DFT results

Si-terminated NiSi2(111) with one Si atom in the surface plane replaced by Nb, Nb moves off-site on relaxation
functional: r2SCAN+rVV10 on rescaled rev-vdW-DF2 geometries
remark: the same calculation in rev-vdW-DF2 missed its lab check on pure metals
substitution energy (Nb taken from solid Nb, Si returned to solid Si): 0.79 eV
segregation energy (from the like site 4.6 Å deep, negative if this site is favored): -0.07 eV

Si-terminated C54-TiSi2(111) surface with one Si atom at 4.4 Å depth replaced by B, cell edges a₀ < b₀ < c₀
functional: rev-vdW-DF2
remark: this method missed its lab check on pure metals; the clean surface is partly reconstructed
substitution energy (B taken from gaseous BH3 minus 3/2 H2, Si returned to solid Si): 0.31 eV